{"compound": "Na2Zn2(C2O4)3·2H2O", "space_group": "P21/c, no. 14", "method": "r2SCAN+rVV10", "electron DOS mass m_de [mₑ]": 15, "conduction band effective density of states N_c at 300 K [cm⁻³]": 1.5e+21, "energy of the next conduction band above the lowest one [eV]": 0.00, "effective mass of holes [mₑ]": 16, "valence-band density-of-states effective mass [mₑ]": 14, "effective valence band density of states (300 K) [cm⁻³]": 1.3e+21}